Computed values

GGA-PBEsol predicts that C3Si (P3m1) has a lowest zone-center optical phonon frequency (negative if imaginary) of 324.7 cm^-1.